DFT results

unsupported (011) nanosheet comprising 8 cationic layers of m-HfO₂ (P21/c), clean surface by HSE06 on r2SCAN+rVV10 geometries (remark: not checked against measurements) → surface energy per unit area (mean of both faces) 1.61 J/m^2, relative energy ΔE referenced to monoclinic P21/c bulk 468.1 meV per cation, abs(E_vac(top face) − E_vac(bottom face)) 0.00 eV
slab model of the tetragonal Hf₀.₅Zr₀.₅O₂ (001) surface (P42/nmc, free-standing, 6 cation layers), orientation referred to a 3.6 Å × 3.6 Å × 5.2 Å cell, cation planes alternately Hf and Zr, 2 surface O replaced 1:1 with NH per 26 Å² on each face by one-shot HSE06 on r2SCAN+rVV10 orbitals and geometries (remark: not checked against measurements; it may have no barrier to the lower form; only metastable) → surface energy per unit area (mean of both faces, relative to the crystal and free NH3 and H2O at 0 K) 2.68 J/m^2, total energy referenced to the monoclinic (P21/c) bulk crystal and isolated NH₃ and H₂O at T = 0 K 839.4 meV per cation, energy per O-to-NH exchange on the clean film by reaction with NH₃ and loss of H₂O (products minus reactants) 1.104 eV